CaGa2Te4 [Cccm, no. 66] / GGA-PBEsol / formation energy -0.67 eV/atom